First-principles data

BaGeAs, (112̄0) thin film, approx. thickness 9 Å, Sb instead of the outermost As; LDA+SOC; N(E) within ~0.2 eV of E_F 0.383 states/eV per atom
Y₃Se₂ [R3̄c, no. 167], (101̄0) face, slab thickness = 7.9 Å; HSEsol; N(E) within ~0.2 eV of E_F 0.538 states/eV per atom